With MACE-MPA-0 (machine-learned potential), we obtain for Zn5HgTe6 (P3m1) a Voigt–Reuss–Hill shear modulus of 19.30 GPa, a modulus of elasticity (Hill average) of 50.58 GPa, a c11 of 71.59 GPa, a c12 of 35.49 GPa, a c13 of 25.42 GPa and a c33 of 84.96 GPa. With SevenNet-0 (machine-learned potential), we obtain for TlGaZr2O6 (Amm2) a volume of 15.0 Å³/atom.